Calculated properties

Q: What does PET-OMat-S (machine-learned potential) give for the intermetallic WIr (110) surface [P4/mmm] (9.7 Å film)?
A: The surface energy per unit area is 3.28 J/m^2.